Computed values

NaPaF6 [P42/m]
functional: r2SCAN+rVV10
D_calc: 5.61 g/cm³
ΔE vs. competing phases: -49 meV atom⁻¹
energy of cohesion: 5.53 eV per atom

Cd₃ZnBe₂S₆ [I4̄2d]
functional: r2SCAN+rVV10
D_calc: 4.27 g/cm³
ΔE vs. competing phases: 27 meV atom⁻¹
energy of cohesion: 3.60 eV per atom

Chevrel-phase MgMo3Se4 [P-1]
functional: r2SCAN
D_calc: 6.24 g/cm³
ΔE vs. competing phases: -2 meV atom⁻¹
energy of cohesion: 4.38 eV per atom

CuTi₁₂N₁₀ [P2/m]
functional: r2SCAN
D_calc: 5.44 g/cm³
energy of cohesion: 6.33 eV per atom
electronic density of states at the Fermi level N(E_F): 0.405 per eV per atom

GeTa₅₂Se₂₇ [I4]
functional: r2SCAN+D4
D_calc: 9.70 g/cm³
electronic density of states at the Fermi level N(E_F): 0.60 per eV per atom

SmNb₄S₈ [P6₃/mmc]
functional: r2SCAN
D_calc: 4.69 g/cm³
ΔE vs. competing phases: -16 meV atom⁻¹
electronic density of states at the Fermi level N(E_F): 0.29 per eV per atom

In2GaAlTe4 [P3m1]
functional: r2SCAN+rVV10
D_calc: 5.22 g/cm³
energy of cohesion: 3.18 eV per atom

TiAu₂ [I4/mmm]
functional: r2SCAN
D_calc: 14.49 g/cm³
ΔE vs. competing phases: 5 meV atom⁻¹
energy of cohesion: 4.33 eV per atom
electronic density of states at the Fermi level N(E_F): 0.41 per eV per atom

MoS₈ [P1̄]
functional: r2SCAN+D4
D_calc: 2.96 g/cm³
ΔE vs. competing phases: 38 meV atom⁻¹

In₈As₇NS₃₂ [P4̄]
functional: r2SCAN+rVV10
D_calc: 3.47 g/cm³
ΔE vs. competing phases: 157 meV atom⁻¹
energy of cohesion: 3.27 eV per atom

CsGaSb₄Si₂Se₁₂ [I4̄2d]
functional: r2SCAN+rVV10
D_calc: 4.19 g/cm³
ΔE vs. competing phases: 58 meV atom⁻¹
energy of cohesion: 3.32 eV per atom

HgMo3Te3 [P63/m]
functional: r2SCAN
D_calc: 7.32 g/cm³
ΔE vs. competing phases: 19 meV atom⁻¹
energy of cohesion: 3.66 eV per atom
electronic density of states at the Fermi level N(E_F): 0.56 per eV per atom

TaV2O6 [P42/mnm]
functional: r2SCAN+U
D_calc: 6.58 g/cm³
ΔE vs. competing phases: 8 meV atom⁻¹

ThZrN2 [R-3m]
functional: r2SCAN
D_calc: 10.18 g/cm³
ΔE vs. competing phases: 47 meV atom⁻¹
energy of cohesion: 7.10 eV per atom
electronic density of states at the Fermi level N(E_F): 0.31 per eV per atom

Sr₂PtGeO₆ [R3̄]
functional: r2SCAN
D_calc: 7.59 g/cm³
ΔE vs. competing phases: 93 meV atom⁻¹
energy of cohesion: 5.03 eV per atom

Sn2Cl3F5 [C2/c]
functional: r2SCAN
D_calc: 2.93 g/cm³
energy of cohesion: 3.54 eV per atom

Hf₈C₃N₄ [C2/m]
functional: r2SCAN
D_calc: 13.22 g/cm³
ΔE vs. competing phases: 24 meV atom⁻¹
energy of cohesion: 7.75 eV per atom
electronic density of states at the Fermi level N(E_F): 0.18 per eV per atom

InW₃Re₃S₈ [R3]
functional: r2SCAN+rVV10
D_calc: 8.75 g/cm³
ΔE vs. competing phases: 113 meV atom⁻¹
energy of cohesion: 5.70 eV per atom

CuBS₂ [Cmc2₁]
functional: r2SCAN+rVV10
D_calc: 3.36 g/cm³
ΔE vs. competing phases: 102 meV atom⁻¹
energy of cohesion: 4.51 eV per atom

Ba₂Ge₂BN [Imm2]
functional: r2SCAN+rVV10
D_calc: 4.96 g/cm³
ΔE vs. competing phases: 28 meV atom⁻¹
energy of cohesion: 4.88 eV per atom
electronic density of states at the Fermi level N(E_F): 0.19 per eV per atom

Li₂ZnC₆As [P6̄m2]
functional: r2SCAN
D_calc: 3.16 g/cm³
energy of cohesion: 5.47 eV per atom
electronic density of states at the Fermi level N(E_F): 0.187 per eV per atom

Hf23Ti8MoO64 [Cm]
functional: r2SCAN
D_calc: 8.91 g/cm³
ΔE vs. competing phases: 44 meV atom⁻¹
energy of cohesion: 7.45 eV per atom

MgHfB₄ [Immm]
functional: r2SCAN
D_calc: 6.96 g/cm³
ΔE vs. competing phases: 55 meV atom⁻¹
energy of cohesion: 6.04 eV per atom
electronic density of states at the Fermi level N(E_F): 0.19 per eV per atom

KBiSi₂O₄ [P3̄m1]
functional: r2SCAN
D_calc: 3.82 g/cm³
ΔE vs. competing phases: 69 meV atom⁻¹
energy of cohesion: 5.31 eV per atom
electronic density of states at the Fermi level N(E_F): 0.11 per eV per atom

Th₂Pt₂PbSn [P4̄m2]
functional: r2SCAN+rVV10
D_calc: 12.46 g/cm³
ΔE vs. competing phases: -1 meV atom⁻¹
energy of cohesion: 6.34 eV per atom

KSc₃O₄ [R3̄m]
functional: PBEsol
D_calc: 4.10 g/cm³
ΔE vs. competing phases: 104 meV atom⁻¹
electronic density of states at the Fermi level N(E_F): 0.28 per eV per atom

SrRu₄O₁₂ [P2/m]
functional: r2SCAN
D_calc: 4.61 g/cm³
ΔE vs. competing phases: 99 meV atom⁻¹
energy of cohesion: 4.80 eV per atom

YCuO₃ [Pbcm]
functional: r2SCAN+U
D_calc: 5.51 g/cm³
ΔE vs. competing phases: 39 meV atom⁻¹

Cu₅V₁₂O₃₀ [P1̄]
functional: r2SCAN+U
D_calc: 4.26 g/cm³
ΔE vs. competing phases: 13 meV atom⁻¹

La₂FeO₄ [I4/mmm]
functional: r2SCAN
D_calc: 6.42 g/cm³
ΔE vs. competing phases: 42 meV atom⁻¹
energy of cohesion: 6.45 eV per atom

Ni₁₂Ge₄SiTe₇ [R3m]
functional: r2SCAN
D_calc: 7.08 g/cm³
ΔE vs. competing phases: 84 meV atom⁻¹
energy of cohesion: 4.02 eV per atom
electronic density of states at the Fermi level N(E_F): 0.52 per eV per atom

Al₁₂O₁₇ [R3m]
functional: r2SCAN
D_calc: 3.18 g/cm³
ΔE vs. competing phases: 125 meV atom⁻¹
energy of cohesion: 6.26 eV per atom